Calculated properties

According to r2SCAN+rVV10, Ag₃ITe (R3, no. 146) has a formation energy of -0.13 eV/atom.
According to r²SCAN, GeMn₂Zn (P4/mmm, no. 123) has an absorptive part of the interband relative permittivity at 3 eV of 17 and an absorptive part of the interband relative permittivity at 5 eV of 9.6.
At the r²SCAN level, Li₂Se₃Si (Cmc2₁, no. 36) shows a Bader partial charge averaged over Li sites of 0.89 e, a Bader partial charge averaged over Si sites of 2.23 e and a Bader partial charge averaged over Se sites of -1.34 e.
According to HSE06, Br₈H₂NpTl (P1̄, no. 2) has a calculated band gap of 1.70 eV.
According to r2SCAN+rVV10 shifted to the HSE06 gap, F₃Sb (P4/nmm, no. 129) has a direct-transition absorption onset at α = 1 × 10⁴ cm⁻¹ of 4.60 eV, a calculated absorption onset relative to the band gap of 0.00 eV, a direct-transition absorption onset at α = 10 × 10⁴ cm⁻¹ of 4.78 eV, a direct absorption coefficient at 589 nm of 0.00 per μm and an ideal PCE at 0.5 μm absorber thickness (direct transitions only) of 0.0 %.
According to r²SCAN, Ge₂MoV₅ (P4̄m2, no. 115) has a real part of the relative permittivity at 633 nm of 4.1 and an ε_2 at 633 nm of 33.
According to HSE06, FeO₅Rb₆Zn (Cm, no. 8) has a maximum absolute local magnetic moment on Fe (atomic-sphere integration) of 3.28 μB and a maximum absolute local magnetic moment on O (atomic-sphere integration) of 0.14 μB.
At the r²SCAN level, GaSc₄Zn₃ (R3̄m, no. 166) shows an intraband plasma frequency of 3.62 eV, an RMS Fermi velocity of 3.53 ×10⁵ m/s, an electrical resistivity times electron MFP of 14.8 ×10⁻¹⁶ Ω m², a minimum unscreened plasma frequency of 3.61 eV, a maximum plasma frequency of 3.65 eV and a resistivity–mean free path product along the best axis of 14.7 ×10⁻¹⁶ Ω m².
According to r²SCAN, O₅PbSr₄ (I4, no. 79) has a nearest-neighbour bond length d(Pb–O) of 2.21 Å and a nearest-neighbour bond length d(Sr–O) of 2.52 Å.
According to r²SCAN, GeO₂V (C2/m, no. 12) has an average spin moment m_s per V site including the moments it induces of 1.79 μB.
According to r2SCAN+rVV10, InPt₂Te₃ (P3̄m1, no. 164) has an intensity reflection coefficient at 450 nm of 56 %, an intensity reflection coefficient at 550 nm of 57 %, an intensity reflection coefficient at 633 nm of 56 % and an intensity reflection coefficient at 650 nm of 57 %.
At the r²SCAN level, Ni₁₂SnTi₃ (P4/mmm, no. 123) shows an average Bader volume per Ti atom of 8.8 Å^3, an average Bader volume per Ni atom of 12.1 Å^3 and an average Bader volume per Sn atom of 14.6 Å^3.